Calculated properties

formula, space group, case, functional, remark, result
AuCuPdSn, Ama2, -, PET-OMat-S (machine-learned potential), without LO-TO splitting, highest optical phonon frequency at Γ 171 cm^-1
rhombohedral InGaB₅Sb₇, R3m, -, DFT-PBEsol, -, mean density of states in a window of roughly ±0.4 eV centred on E_F 0.213 states/eV per atom
CuPt-ordered In₂PAs, R3m, -, DFT-PBEsol, -, transverse wave speed c_T in a polycrystalline solid 2.363 km/s; Debye temperature (elastic) 262.3 K
UMo4C4, I4/m, -, DFT (r2SCAN), -, mean density of states in a window of roughly ±0.2 eV centred on E_F 0.786 states/eV per atom; G_VRH 112.1 GPa; VRH Young's modulus 289.6 GPa; c11 408.3 GPa; c12 177.9 GPa; c13 127.8 GPa
monoclinic NiAg₃Cu₄, P2/m, -, SevenNet-0 (machine-learned potential), -, bulk modulus 113 GPa
cubic Hf₄Zr₄Mo₃WIr₄, P4̄3m, ε_biax = +1.5% in the (001) plane, DFT (r2SCAN), -, volume 18 Å^3/atom
rhombohedral Sc₄RhCu₂In, R3̄m, -, DFT (r2SCAN), -, density 5.938 g/cc; average nearest-neighbor distance ⟨d_NN⟩ 2.772 angstrom; unit-cell parameter a 4.698 angstrom; length of lattice vector c 23.03 angstrom; average nearest-neighbor distance at the 14-coordinate In site 3.090 angstrom
hexagonal TiNi₃Ge₂, P6₃/mmc, -2.4% uniaxial strain parallel to [0001], TM, -, mean density of states in a window of roughly ±0.4 eV centred on E_F 0.685 states/eV per atom